Calculated properties

crystal  case  functional  remark  segregation energy at the most stable site, relative to a substitutional site in bulk NiAl (negative = favorable segregation) [eV]
Cl substituting for Ni at the Σ5 (310)[001] symmetric tilt grain boundary in CsCl-type NiAl  one solute atom per 0.78 nm²  RPBE  not checked against measurements; the solute relaxes over 1 Å off that site  -1.64